DFT-r2SCAN predicts that La2Ni3PtSn4 in P-4m2 has a reflectance at 450 nm of 40 %, a reflectance at 550 nm of 45 %, a reflectance at 633 nm of 51 % and a reflectance at 650 nm of 51 %. DFT-r2SCAN predicts that TaPdPt6 in P4/mmm has a reflectance at 450 nm of 66 %, a reflectance at 550 nm of 67 %, a reflectance at 633 nm of 66 % and a reflectance at 650 nm of 65 %. DFT-r2SCAN gives Zr10RhSnSb4 in I422 a reflectance at 450 nm of 41 %, a reflectance at 550 nm of 45 %, a reflectance at 633 nm of 52 % and a reflectance at 650 nm of 53 %. DFT-r2SCAN predicts that BaAu2In2 in C2/m has a reflectance at 450 nm of 53 %, a reflectance at 550 nm of 56 %, a reflectance at 633 nm of 64 % and a reflectance at 650 nm of 66 %. r2SCAN+rVV10 gives HgMnSe2 in R-3m a reflectance at 450 nm of 43 %, a reflectance at 550 nm of 44 %, a reflectance at 633 nm of 44 % and a reflectance at 650 nm of 44 %. DFT-r2SCAN predicts that Zr5Al in Cm has a reflectance at 450 nm of 56 %, a reflectance at 550 nm of 57 %, a reflectance at 633 nm of 59 % and a reflectance at 650 nm of 59 %. DFT-r2SCAN predicts that Sc4PS4 in I4/m has a reflectance at 450 nm of 32 %, a reflectance at 550 nm of 29 %, a reflectance at 633 nm of 27 % and a reflectance at 650 nm of 26 %. DFT-r2SCAN gives Mg5Cu6Zn in Immm a reflectance at 450 nm of 78 %, a reflectance at 550 nm of 77 %, a reflectance at 633 nm of 65 % and a reflectance at 650 nm of 66 %. r2SCAN+rVV10 gives LaYPTe in R3m a reflectance at 450 nm of 29 %, a reflectance at 550 nm of 26 %, a reflectance at 633 nm of 28 % and a reflectance at 650 nm of 27 %. DFT-r2SCAN predicts that Pt6Cu5P in C2/m has a reflectance at 450 nm of 54 %, a reflectance at 550 nm of 59 %, a reflectance at 633 nm of 59 % and a reflectance at 650 nm of 59 %. DFT-r2SCAN predicts that Au8In2Ga in Immm has a reflectance at 450 nm of 65 %, a reflectance at 550 nm of 68 %, a reflectance at 633 nm of 70 % and a reflectance at 650 nm of 70 %. DFT-r2SCAN gives Pt5Cu in C2/m a reflectance at 450 nm of 70 %, a reflectance at 550 nm of 74 %, a reflectance at 633 nm of 77 % and a reflectance at 650 nm of 77 %.